Computed values

With DFT-PBEsol, we obtain for zinc blende aluminum phosphide (-0.8% equibiaxial strain in (110)) a density of 2.376 g/cm³, a mean distance to the nearest neighbour of 2.357 Å, a shortest distance from P to its first shell of neighbours of 2.357 Å, a longest distance from P to its first shell of neighbours of 2.365 Å and a strain normal to the (110) plane of 0.548 %. In the lab, unstrained AlP (cubic, F-43m) shows a density of 2.4 g/cm³ (300 K). With DFT-PBEsol, we obtain for B1 zirconium nitride (uniaxial strain ε = +0.5% along [110]) a density of 7.394 g/cm³, a mean distance to the nearest neighbour of 2.275 Å, a shortest distance from N to its first shell of neighbours of 2.275 Å, a longest distance from N to its first shell of neighbours of 2.279 Å and a mean transverse strain of -0.149 %. Experimentally, unstrained ZrN (cubic, Fm-3m) has a density of 7.3 g/cm³ (293 K). With DFT-PBEsol, we obtain for hcp lutetium a density of 10.56 g/cm³, a mean distance to the nearest neighbour of 3.335 Å, a lattice constant a of 3.446 Å, a lattice constant c of 5.353 Å and a mean distance from the Lu site to its 12 nearest neighbours of 3.390 Å. Measurements on it find a density of 9.849 g/cm³ (hcp, 298 K) and a = 3.516 Å. Calculations on TaTiMo2 (P2/m) with DFT-PBEsol yield a density of 10.97 g/cm³, a mean distance to the nearest neighbour of 2.694 Å, a lattice constant a of 2.802 Å, a lattice constant b of 4.363 Å, a lattice constant c of 5.271 Å and a β of the conventional cell of 98.96 °. With DFT-PBEsol, we obtain for InAuPtSn (P3m1) a density of 12.38 g/cm³, a mean distance to the nearest neighbour of 2.726 Å, a lattice constant a of 4.229 Å, a lattice constant c of 5.419 Å and a mean distance from the Pt site to its 8 nearest neighbours of 2.735 Å. Calculations on SnSi3 (P-4m2) with DFT (r2SCAN) yield a density of 3.604 g/cm³, a mean distance to the nearest neighbour of 2.438 Å, a lattice constant a of 4.031 Å, a lattice constant c of 5.755 Å and a mean distance from the Sn site to its 4 nearest neighbours of 2.561 Å. With DFT-PBEsol, we obtain for RuIr (R-3m) a density of 17.77 g/cm³, a mean distance to the nearest neighbour of 2.681 Å, a lattice constant a of 2.681 Å, a lattice constant c of 13.21 Å and a mean distance from the Ir site to its 12 nearest neighbours of 2.686 Å. With DFT-PBEsol, we obtain for B1 titanium carbide a density of 5.025 g/cm³, a mean distance to the nearest neighbour of 2.147 Å, a lattice constant a of 4.293 Å and a mean distance from the Ti site to its 6 nearest neighbours of 2.147 Å. Experiment gives it a density of 4.99 g/cm³ and a = 4.326 Å. With DFT (r2SCAN), we obtain for boron phosphide (P6_3/mmc) a density of 3.371 g/cm³, a mean distance to the nearest neighbour of 2.175 Å, a lattice constant a of 3.060 Å, a lattice constant c of 5.076 Å and a shortest distance from B to another atom of 2.175 Å. Experimentally, BP (F-43m) has a density of 2.89 g/cm³. With DFT-PBEsol, we obtain for TaNbSi2 (Fm-3m) a density of 8.974 g/cm³, a mean distance to the nearest neighbour of 2.707 Å, a lattice constant a of 6.251 Å and a mean distance from the Si site to its 8 nearest neighbours of 2.707 Å. Calculations on Ti2MoCN2 (I4mm) with DFT (r2SCAN) yield a density of 6.486 g/cm³, a mean distance to the nearest neighbour of 2.092 Å, a lattice constant a of 3.025 Å, a lattice constant c of 12.97 Å and a mean distance from the Mo site to its 6 nearest neighbours of 2.159 Å. Calculations on CaCuS2 (P4/mmm) with DFT-PBEsol yield a density of 3.617 g/cm³, a mean distance to the nearest neighbour of 2.440 Å, a lattice constant a of 4.549 Å, a lattice constant c of 3.722 Å and a mean distance from the S site to its 2 nearest neighbours of 2.274 Å. Calculations on Ir3Rh (Pm-3m) with DFT-PBEsol yield a density of 20.26 g/cm³, a mean distance to the nearest neighbour of 2.700 Å, a lattice constant a of 3.819 Å, a mean distance from Ir to its 12 nearest neighbours of 2.700 Å and a mean distance from Rh to its 12 nearest neighbours of 2.700 Å. Calculations on Li2Sn (P6_3/mmc) with DFT-PBEsol yield a density of 4.037 g/cm³, a mean distance to the nearest neighbour of 2.759 Å, a lattice constant a of 4.706 Å, a lattice constant c of 5.688 Å and a mean distance from the Li site to its first shell of neighbours of 2.989 Å. Calculations on HfZrSiN3 (I4mm) with DFT-PBEsol yield a density of 8.886 g/cm³, a mean distance to the nearest neighbour of 2.009 Å, a lattice constant a of 3.100 Å, a lattice constant c of 13.21 Å and a mean distance from the Si site to its 6 nearest neighbours of 2.062 Å. With DFT-PBEsol, we obtain for TiAgIrAl (F-43m) a density of 10.39 g/cm³, a mean distance to the nearest neighbour of 2.690 Å, a lattice constant a of 6.212 Å and a mean distance from the Ag site to its 8 nearest neighbours of 2.690 Å.